First-principles data

1. CaCl2, (101) surface slab, about 14 Å thick, with iodine in place of the outermost chlorine: PBEsol average distance from each atom to its closest neighbor 2.752 Å, thickness between the outermost atoms 13.16 Å, substituent–host nearest-neighbor distance in the film 3.015 Å